Calculated properties

the reaction H2* → 2 H* on Ir(211) precovered with 2.2 (Cp) per nm², 1.82 nm² cell by optB88-vdW//rev-vdW-DF2 (remark: the same calculation in rev-vdW-DF2 missed its lab check on clean surfaces' barriers; it may split as it lands; the saddle is mainly another motion than the bond's breaking) -> activation barrier from the adsorbed reactant 0.11 eV
SiH3Cl* → SiH2Cl* + H* on the Ni-terminated δ-Ni2Si(100) surface (b < a < c setting) with 13.4 Si/nm² preadsorbed, 1.05 nm² cell by rev-vdW-DF2 (remark: not checked against measurements; the surface itself rearranges) -> reaction energy (each species adsorbed separately) -1.32 eV
α-quartz SiO2 [P3221], Mg on Si's site next to P on Si's site, net spin 1 μB at charge +2 and 0 μB at charge +1 by HISS (remark: it has rearranged away from the named sites; such barriers missed their lab check, and real ones can be far lower) -> classical capture barrier from the configuration-coordinate curves (hole capture at charge +1) 0.02 eV, Marcus capture barrier (hole capture at charge +1) 0.03 eV
initially bare ZrN(100), after replacing 4.8 N per nm² by 3 Cl each, reaction N(surface) + 3/2 Cl2(g) → 3 Cl(surface) + 1/2 N2(g), 0.84 nm² cell by r2SCAN+rVV10 (remark: not checked against measurements; a rebuilt layer, which a real surface needn't reach) -> mean reaction energy (from zero up to this coverage) -5.43 eV
the reaction SiClI2* → SiClI* + I* on Si/Ti-terminated Ti5Si3(0001) by harmonic transition-state theory on r2SCAN+rVV10//rev-vdW-DF2 (remark: the same calculation in rev-vdW-DF2 missed its lab check on barriers; run without spin, with rev-vdW-DF2's change with spin added; the program warned about an electronic state) -> log10 of the forward rate constant in s⁻¹ (200 °C) 4.9, log10 of the forward rate constant in s⁻¹ (300 °C) 6.2, log10 of the forward rate constant in s⁻¹ (400 °C) 7.2, log10 of the backward rate constant in s⁻¹ (300 °C, per site at unit coverages) -7.0
amorphous HfO2 with a surface OH density of 6.7 nm⁻², band of the O-H stretch of OH bonded to two Hf (the higher in wavenumber of 2 such; one mode per cell) at the reacting site before the step O-H* + O-HfCl3* → (O)2HfCl2* + HCl (earlier: HfCl4 binds at O-H and loses Cl as HCl), 1.2 nm² cell by rev-vdW-DF2 (remark: such values missed their lab check in r2SCAN+rVV10; one small patch, and a learned potential made the glass) -> harmonic wavenumber 3677 cm-1
NbAl3 [I4/mmm], Ge-on-Al substitution, the lowest of the inequivalent sites, rich limits set by the pure elements or spontaneous vacancies, ignoring other compounds by PBEsol on r2SCAN geometries (remark: not checked against measurements) -> solution energy (Nb-rich, Ge from bulk Ge) -0.29 eV, solution energy (Al-rich, Ge from bulk Ge) 0.27 eV
AlAs (F-43m) with Te on 6.25% of the As sites (1.4×10²¹ cm⁻³), periodic array of neutral dopants, at the undoped r2SCAN lattice, no spin-orbit coupling by HSE06 on r2SCAN geometries (remark: this method missed its lab check) -> theoretical change in the band gap (undoped host with as many electrons in jellium) -0.069 eV, optical effective mass (undoped host with as many electrons in jellium) 0.417 m_e, unscreened plasma energy (undoped host with as many electrons in jellium) 2.13 eV
bare RuAl(110), ordered monolayer of the phosphonic acid C12H11O3P (R-PO(OH)2 → RPO3H* + ½ H2, R = biphenyl-4-yl) by r2SCAN+rVV10 on rev-vdW-DF2 geometries (remark: this kind of calculation missed its lab check; r2SCAN+rVV10's magnetism here may be an artefact) -> packing density with the lowest energy per molecule (out of 3.19 and 3.99) 3.19 molecules/nm²
beta-Ga2O3 [C2/m], Se on O's site, on the O site with 3 Ga neighbours at a mean 1.91 Å, net spin 0 μB at charge +2 and 1 μB at charge +1 by HSE06 hybrid DFT (remark: a lower electronic state was found; one charge is never the lowest (negative U); one vibration describes it poorly; the host also self-traps holes; from an extrapolated curve; such barriers missed their lab check, and real ones can be far lower) -> Marcus capture barrier (hole capture at charge +1) 0.01 eV
ferroelectric Pca2_1 HfO2(001) film sandwiched between Mo(110) electrodes under short-circuit conditions, 8 cation planes thick, bcc Mo strained to fit the film, abrupt single-domain model, polarization counted from cubic fluorite, with 1 O added for each outermost cation at its top interface, polarized toward the top interface by RPBE on r2SCAN+rVV10 geometries (remark: the same calculation in HSE06 missed its lab check) -> electron barrier (interface that the polarization points away from) 1.72 eV, electron barrier (interface that the polarization points toward) 1.76 eV, hole barrier (interface that the polarization points away from) 2.83 eV, hole barrier (interface that the polarization points toward) 2.78 eV
TaSi2 [P6_222], vacancy-mediated Pd diffusion, on Si's site, paired with a vacancy of Si, rich limits set by the pure elements or spontaneous vacancies, ignoring other compounds by PBEsol on r2SCAN geometries (remark: the same calculation in r2SCAN missed its lab check; diffusion in real samples may be far faster) -> activation energy of diffusion with equilibrium vacancies (Ta-rich) 2.24 eV, activation energy of diffusion with equilibrium vacancies (Si-rich) 3.11 eV
HfZrO4 [Pc], Pt on Hf's site, polar orthorhombic phase, Hf and Zr in alternate (001) planes, charge -3, spin 1/2, about C1 symmetry by HSE06 hybrid DFT (remark: this charge is never the stable one) -> net spin on all the Hf atoms 0.01 electrons, net spin on all the O atoms 0.30 electrons, net spin on all the Pt atoms 0.67 electrons, net spin on all the Zr atoms 0.03 electrons
gaseous CoCp(NH3), name: ammine(cyclopentadienyl)cobalt by G0W0@ωB97X-D3(BJ)//ωB97X-D3(BJ) (remark: not checked against measurements) -> binding energy of occupied level 19 (counted from the highest, with levels of like energy grouped) 29.4 eV
2H-AlN, Pd-on-Al substitution, charge +2, spin 1/2, about Cs symmetry, nucleus: Al with 4 N at 1.87 to 1.96 Å, 3.21 Å from the atom with the most spin, mean of 2 alike by PBEsol on HSE06 geometries -> quadrupole coupling eQVzz/h of ²⁷Al 5.82 MHz, net spin on the atom (in its Voronoi cell) 0.003 electrons
TiC [Fm-3m], Sc-on-Ti substitution by r2SCAN meta-GGA -> Bader charge of Sc 1.68 e, magnetic moment of Sc 0 μB, shortest Sc-C distance 2.22 Å